DFT results

α-BaAlF$_5$; r²SCAN; mean on site force constant (Ba) 102 N/m; mean on site force constant (Al) 397 N/m; mean on site force constant (F) 136 N/m